With r²SCAN+D4, we obtain for BNH in Cm, #8 a mass density of 1.59 g/cm³.